DFT results

compound, space group, method, result
Cu2MgO4, I41/amd, r²SCAN, atomic volume 11 Å³ per atom
Ca16ON8F7, P-1, HSE, E_form -2.0 eV per atom